According to r2SCAN + a Boltzmann size-effect model, elemental magnesium (Mg) in Im-3m ((001) surface orientation, in-plane transport direction orthogonal to [100], no grain boundaries, purely diffuse surface scattering) (remark: the phonons aren't converged; the lattice has imaginary phonons at 295 K in one or more functionals) has a thin-film resistivity at 295 K (5 nm thick) of 13.5 μΩ cm, a thin-film resistivity at 295 K (10 nm thick) of 10.3 μΩ cm and a thin-film resistivity at 295 K (20 nm thick) of 8.32 μΩ cm. According to r2SCAN with HSE06 band edges, Mn at an interstitial site (Mn_i) in wurtzite zinc monoxide in P6_3mc (remark: a lower state may be missing; an unsure finite-size correction) has a zero phonon line (electron capture at charge +3) of 1.97 eV, a relaxation energy (electron capture at charge +3) of 1.13 eV, a mean phonon energy (electron capture at charge +3) of 48 meV, a lower bound on the Huang Rhys factor (electron capture at charge +3) of 23.4, a classical barrier to nonradiative capture (electron capture at charge +3) of 0.16 eV and an emission width at 300 K (electron capture at charge +3) of 0.64 eV. At the PBEsol + harmonic transition-state theory on rescaled r2SCAN geometries and vibrations level, an extra O atom in amorphous MoN (mean over cells, no tunneling) (remark: not checked against measurements; a most stable site has a host atom moved to another place, and a lower one may have been missed; an unconverged hop may be higher; mostly host atoms move at a saddle, so the prefactor is poor; leaves out a cell with no converged saddle; for H in metallic glasses such barriers are mostly above the measured ones; a learned potential made the glass; may be off by several orders of magnitude) shows a log10 of the diffusivity in m²/s (25 °C) of -47.5, a log10 of the diffusivity in m²/s (100 °C) of -39.3 and a log10 of the diffusivity in m²/s (400 °C) of -24.7. At the B3LYP-D4/C-PCM level, the third transition state in the aqueous cleavage of the Si-Si bond of Si(OH)2-Si on an edge of a ten-atom cage cut from silicon and capped with H, as on a (100) face (a cluster model of silicon) by OH⁻ (3 further explicit waters, etchant at 1 mol/L, associative path; at this point: H transfer) shows a Si-Si distance (bond to the leaving group) of 4.218 Å and a magnitude of the imaginary frequency of 1236 cm-1.